RbCrVCl6 (P312), (11-20) surface, 6.2 Å film / PBEsol / surface energy: 0.26 J/m²
PtNi5 (P4/mmm), (110) surface, 10.9 Å film / HSE06 / calculated band gap: 0.00 eV
BaFeCuGa5 (C2/m) / HSE06 (remark: doubtful) / volume: 19.5 Å³ per atom
HfTaSe2Te2 (P2/m), lutetium-on-hafnium substitution, 1/4 substitution / rVV10 / substitution energy: -0.75 eV
Sr2Cu(100) surface (I4/mmm), film thickness 9.5 Å / mBEEF / calculated band gap: 0.00 eV
YCuBC(100) surface (P4/nmm), film thickness 8.9 Å / HISS / work function: 3.63 eV
Np4O4I3Br (I4mm) / rev-vdW-DF2 / net magnetic moment: 1.33 μB per atom
Au4Al3 (I4/mmm), neutral H interstitial, 35-atom cell / r²SCAN / density of states within about 0.4 eV of the Fermi level: 0.178 states/eV per atom